We ran ωB97X-D3(BJ) on the gas-phase reaction MoOF4 + SiH(OSiH3)3 → MoO(Si(OSiH3)3)F3 + HF (second reactant: a molecular model of a hydride; surface modeled: silica) (remark: another of the model's groups binds in the highest saddle, which may lie too low) and found that its activation entropy at 298 K and 1 bar relative to the separated reactants on the singlet surface is -194.7 J/(mol K) and its zero-point vibrational energy contribution to the enthalpy of activation from separated reactants along the singlet path is -1.8 kJ mol⁻¹.
When the gas-phase reaction between RuOF₄ and CH₃OH yielding the addition product Ru(CH₃O)(OH)F₄ is calculated with ωB97X-D3(BJ) (remark: spin-contaminated), the activation entropy at 298 K and 1 bar relative to the separated reactants on the singlet surface is -159.2 J/(mol K) and the zero-point vibrational energy contribution to the enthalpy of activation from separated reactants along the singlet path is -6.8 kJ mol⁻¹.
When the gas-phase abstraction Ga(CH3)3 + CH3 → Ga(CH2)(CH3)2 + CH4 is calculated with ωB97X-D3(BJ), the activation entropy ΔS‡ at 298 K and 1 bar for the doublet pathway from isolated reactants is -113.9 J/(mol K) and the ZPE(TS) − ΣZPE(isolated reactants) for the doublet path is -1.5 kJ mol⁻¹.
We ran ωB97X-D3(BJ) on the gas-phase ligand exchange Ta(CH3)3Cl2 + Si2H6 → TaH(CH3)3Cl + SiH3SiH2Cl and found that its activation entropy at 298 K and 1 bar relative to the separated reactants on the singlet surface is -172.7 J/(mol K) and its zero-point vibrational energy contribution to the enthalpy of activation from separated reactants along the singlet path is 9.2 kJ mol⁻¹.
We ran ωB97X-D3(BJ) on the ligand redistribution MoF₆(g) + SiH₂Cl₂(g) → MoClF₅(g) + SiH₂ClF(g) and found that its activation entropy at 298 K and 1 bar relative to the separated reactants on the singlet surface is -172.2 J/(mol K) and its zero-point vibrational energy contribution to the enthalpy of activation from separated reactants along the singlet path is 6.4 kJ mol⁻¹.
We ran ωB97X-D3(BJ) on the gas-phase protolysis In(CH3)3 + HI → In(CH3)2I + CH4 and found that its activation entropy at 298 K and 1 bar relative to the separated reactants on the singlet surface is -150.2 J/(mol K) and its zero-point vibrational energy contribution to the enthalpy of activation from separated reactants along the singlet path is 2.3 kJ mol⁻¹.
We ran ωB97X-D3(BJ) on the gas-phase reaction Si(CH3)2(N(CH3)2)2 + SiH3NHSiH3 → Si(CH3)2(N(CH3)2)(N(SiH3)2) + HN(CH3)2 (second reactant: a molecular model of an imide bridge; surface modeled: silicon nitride) and found that its activation entropy at 298 K and 1 bar relative to the separated reactants on the singlet surface is -227.2 J/(mol K) and its zero-point vibrational energy contribution to the enthalpy of activation from separated reactants along the singlet path is 16.6 kJ mol⁻¹.
We ran ωB97X-D3(BJ) on the gas-phase reaction Mo(MeCp)(CO)(NO) + Si(OH)2(OSiH3)2 → MoH(OSi(OH)(OSiH3)2)(MeCp)(CO)(NO) (second reactant: a molecular model of a geminal silanol; surface modeled: silica) and found that its activation entropy at 298 K and 1 bar relative to the separated reactants on the singlet surface is -218.6 J/(mol K) and its zero-point vibrational energy contribution to the enthalpy of activation from separated reactants along the singlet path is -5.7 kJ mol⁻¹.
We ran ωB97X-D3(BJ) on the gas-phase ligand exchange Pt(MeCp)(CH3)3 + Zn(C2H5)2 → Pt(C2H5)(MeCp)(CH3)2 + Zn(C2H5)(CH3) and found that its activation entropy at 298 K and 1 bar relative to the separated reactants on the singlet surface is -225.5 J/(mol K) and its zero-point vibrational energy contribution to the enthalpy of activation from separated reactants along the singlet path is 3.4 kJ mol⁻¹.
We ran ωB97X-D3(BJ) on the gas-phase reaction HF + cyclo[OSiH2OSiH2OSiH2] → HOSiH2OSiH2OSiH2F (second reactant: a molecular model of a siloxane ring of three Si; surface modeled: silica) and found that its activation entropy at 298 K and 1 bar relative to the separated reactants on the singlet surface is -128.0 J/(mol K) and its zero-point vibrational energy contribution to the enthalpy of activation from separated reactants along the singlet path is 2.2 kJ mol⁻¹.
When the gas-phase reaction WF6 + SiF(OH)(OSiH3)2 → W(OSiF(OSiH3)2)F5 + HF (second reactant: a molecular model of a silanol beside a fluoride; surface modeled: silica) is calculated with ωB97X-D3(BJ), the activation entropy at 298 K and 1 bar relative to the separated reactants on the singlet surface is -202.2 J/(mol K) and the zero-point vibrational energy contribution to the enthalpy of activation from separated reactants along the singlet path is 0.1 kJ mol⁻¹.
We ran ωB97X-D3(BJ) on the gas-phase reaction Ru(EtCp)2 + SiH(NH2)3 → RuH(EtCp) + Si(NH2)3(cyclo[C(CH2CH3)CHCHCHCH]) (second reactant: a molecular model of a hydride on nitride; surface modeled: silicon nitride) (remark: another of the model's groups binds in the highest saddle, which may lie too low) and found that its activation entropy at 298 K and 1 bar relative to the separated reactants on the singlet surface is -209.8 J/(mol K) and its zero-point vibrational energy contribution to the enthalpy of activation from separated reactants along the singlet path is 6.9 kJ mol⁻¹.
We ran ωB97X-D3(BJ) (ωB97X-V for some structures) on the gas-phase reaction MoOF4 + Si(OH)3(Si(OH)3) → MoO(Si(OH)3)F3 + SiF(OH)3 (second reactant: a molecular model of an oxygen vacancy, which is an Si-Si bond; surface modeled: silica) (remark: another of the model's groups binds in the highest saddle, which may lie too low) and found that its activation entropy at 298 K and 1 bar relative to the separated reactants on the singlet surface is -203.5 J/(mol K) and its zero-point vibrational energy contribution to the enthalpy of activation from separated reactants along the singlet path is 6.6 kJ mol⁻¹.
When gas-phase abstraction from WO₂Cl₂ by CH₃ to form WO₂Cl and CH₃Cl is calculated with ωB97X-D3(BJ), the activation entropy ΔS‡ at 298 K and 1 bar for the doublet pathway from isolated reactants is -122.5 J/(mol K) and the ZPE(TS) − ΣZPE(isolated reactants) for the doublet path is 11.5 kJ mol⁻¹.
When the formation of Ti(N(CH₃)₂)3(SiH₃) and HN(CH₃)₂ from Ti(N(CH₃)₂)4 and SiH₄ in the gas phase is calculated with ωB97X-D3(BJ), the activation entropy at 298 K and 1 bar relative to the separated reactants on the singlet surface is -149.3 J/(mol K) and the zero-point vibrational energy contribution to the enthalpy of activation from separated reactants along the singlet path is 11.6 kJ mol⁻¹.
When the gas-phase silylation Cu(acac)2 + SiH4 → Cu(SiH3)(acac) + Hacac (Hacac: acetylacetone (enol), acac: acetylacetonate) is calculated with ωB97X-D3(BJ), the activation entropy ΔS‡ at 298 K and 1 bar for the doublet pathway from isolated reactants is -121.3 J/(mol K) and the ZPE(TS) − ΣZPE(isolated reactants) for the doublet path is -3.7 kJ mol⁻¹.